| Formula | Symmetry | Case | Method | Result |
|---|---|---|---|---|
| Zn₂SnO₄ (zinc orthostannate) | #91 | erbium dopant on a tin site | r2SCAN | distance between Er and its nearest neighbor O in the +1 charge state 2.14 angstrom; Er off-site displacement, q = +1 0.29 angstrom; distance between Er and its nearest neighbor O in the 0 charge state 2.13 angstrom; Er off-site displacement, q = 0 0.08 angstrom; distance between Er and its nearest neighbor O in the -1 charge state 2.15 angstrom; Er off-site displacement, q = -1 0.10 angstrom |
| ferroelectric lithium tantalate | - | erbium dopant on a tantalum site | HSE06 | distance between Er and its nearest neighbor O in the +4 charge state 2.05 angstrom; Er off-site displacement, q = +4 0.18 angstrom; distance between Er and its nearest neighbor O in the +3 charge state 2.08 angstrom; Er off-site displacement, q = +3 0.14 angstrom; distance between Er and its nearest neighbor O in the +2 charge state 2.09 angstrom; Er off-site displacement, q = +2 0.11 angstrom |